Simulation summary

| Compound | System | Functional | Bond length F-Ti [Å] | Bond length F-Ti (to the surface) [Å] | Height above the adsorbate-free surface's top heavy atom [Å] |
|---|---|---|---|---|---|
| bare TiN(100) | F atom (bonded to Ti, and to Ti of the surface; one of 4 alike) of intact adsorbed TiF4, coverage 0.86 per nm² | r²SCAN+rVV10 | 1.94 | 2.11 | 2.0 |